Calculated properties

harmonic transition-state theory on optB88-vdW//rev-vdW-DF2 gives *RuO2 → *RuO + *O over Ru(10-11) (remark: the same calculation in rev-vdW-DF2 missed its lab check on barriers) a log₁₀ of the forward rate constant kf (s⁻¹) at 200 °C of 6.2, a log₁₀ of the forward rate constant kf (s⁻¹) at 300 °C of 7.5, a log₁₀ of the forward rate constant kf (s⁻¹) at 400 °C of 8.4, a log10 of the backward rate constant in site⁻¹ s⁻¹ at 300 °C and unit coverages of 6.6 and a log₁₀ of the surface reaction probability per collision from the gas phase at 300 °C of 0.0. harmonic transition-state theory on optB88-vdW//rev-vdW-DF2 predicts that *BHF2 → *BHF + *F over Mo(110) (remark: the same calculation in rev-vdW-DF2 missed its lab check on barriers) has a log₁₀ of the forward rate constant kf (s⁻¹) at 200 °C of 10.0, a log₁₀ of the forward rate constant kf (s⁻¹) at 300 °C of 10.6, a log₁₀ of the forward rate constant kf (s⁻¹) at 400 °C of 10.9, a log10 of the backward rate constant in site⁻¹ s⁻¹ at 300 °C and unit coverages of 7.2 and a log₁₀ of the surface reaction probability per collision from the gas phase at 300 °C of 0.0. harmonic transition-state theory on RPBE//rev-vdW-DF2 predicts that the surface reaction CH2C(O)CHCHCHCH* + O* ⟶ CH2C(O)CHCCHCH* + OH* on the Rh(111) slab has a log10 of the forward rate coefficient in s⁻¹ per surface site at 200 °C, for unit coverages of the reactants of -2.1, a log10 of the forward rate coefficient in s⁻¹ per surface site at 300 °C, for unit coverages of the reactants of 0.6, a log10 of the forward rate coefficient in s⁻¹ per surface site at 400 °C, for unit coverages of the reactants of 2.6 and a log10 of the backward rate constant in site⁻¹ s⁻¹ at 300 °C and unit coverages of 2.5.